First-principles data

DFT-r2SCAN predicts that TiPo (space group P63/mmc) has a shear modulus of 28.2 GPa, a Young's modulus of 71.6 GPa, a Poisson ratio of 0.27, a density of 8.14 g/cm³, a hydrostatic bulk modulus of 48.9 GPa and a universal anisotropy index of 2.1. DFT-r2SCAN gives BiHP4O12 (space group P-1) a shear modulus of 28.7 GPa, a Young's modulus of 67.9 GPa, a Poisson ratio of 0.18, a density of 3.81 g/cm³, a hydrostatic bulk modulus of 30.4 GPa and a universal anisotropy index of 1.6.